Simulation summary

[MACE-MPA-0+D3(BJ) (machine-learned potential)] ordered AlSb0.25As0.75 (space group P-43m), neutral aluminum antisite on the arsenic site, 32-atom cell, from the pure elements: formation enthalpy = 2.52 eV
[PET-OMat-S (machine-learned potential)] rock-salt ZrN (space group Fm-3m), neutral Zr vacancy, 32-atom cell, Zr-rich: formation enthalpy = 3.02 eV
[DFT-PBEsol] TaMoN2 (space group P3m1), neutral interstitial hydrogen atom, 32-atom cell, from the pure elements: formation enthalpy = 1.36 eV
[DFT (LDA)] ordered W0.5Mo0.5S0.25Se1.75 (space group Pm), neutral molybdenum vacancy (next to 6 Se), 24-atom cell, from the pure elements (remark: doubtful: it includes the strain energy of another functional's geometry): formation enthalpy = 5.14 eV
[DFT-PBEsol] ordered CdMo0.5W0.5O4 (space group P2), neutral oxygen vacancy (site 4 of 4), 24-atom cell, from the pure elements: formation enthalpy = 4.46 eV
[DFT (LDA)] ordered In0.5Ga0.5AlO3 (space group R3), neutral indium antisite on the aluminum site (site 2 of 2), 40-atom cell, from the pure elements (remark: doubtful: it includes the strain energy of another functional's geometry): formation enthalpy = 4.42 eV
[SevenNet-l3i5+D3(BJ) (machine-learned potential)] Mg3ZnS3O (space group Amm2), neutral magnesium antisite on the zinc site, 32-atom cell, from the pure elements: formation enthalpy = -1.12 eV
[PET-OMat-S+D3(BJ) (machine-learned potential)] ordered W0.5Mo0.5Se0.25S1.75 (space group Cm), neutral sulfur vacancy (site 1 of 7), 24-atom cell, from the pure elements: formation enthalpy = 3.57 eV
[PBE+D3(BJ)] SnReS4 (space group P-6m2), neutral tin vacancy, 24-atom cell, from the pure elements: formation enthalpy = 3.13 eV
[DFT-PBE] NaBa6Sc (space group P-6m2), neutral scandium antisite on the barium site (site 2 of 2), 24-atom cell, from the pure elements: formation enthalpy = 1.07 eV
[DFT (LDA)] Zr3TiN4 (space group Pmmm), neutral H interstitial, 32-atom cell, from the pure elements (remark: doubtful: it includes the strain energy of another functional's geometry): formation enthalpy = 1.04 eV
[DFT-PBEsol] ordered Ge0.75Si0.25O2 (space group C2/m), neutral germanium vacancy (site 2 of 2), 36-atom cell, from the pure elements: formation enthalpy = 11.38 eV
[MACE-MPA-0 (machine-learned potential)] ordered Mg0.4Zn0.6S (space group Cm), neutral zinc antisite on the magnesium site (site 1 of 2), 30-atom cell, from the pure elements: formation enthalpy = 1.17 eV
[MACE-MPA-0 (machine-learned potential)] ScZnInO4 (space group R3m), neutral O vacancy (next to 1 Sc and 3 Zn), 28-atom cell, from the pure elements: formation enthalpy = 5.00 eV
[DFT-PBEsol] Ti3MoSi4 (space group Pmmm), neutral Ti vacancy (site 1 of 3), under -1.5% of biaxial strain in the (010) plane (on the ordered crystal's own axes), 32-atom cell, from the pure elements: formation enthalpy = 1.65 eV
[SevenNet-0 (machine-learned potential)] 15R-SiC, neutral silicon antisite on the carbon site (site 2 of 5), 40-atom cell, C-rich: formation enthalpy = 4.79 eV